Computed values

* Ca2AgGe [P4/mmm]: r²SCAN states at the Fermi level 0.37 per eV per atom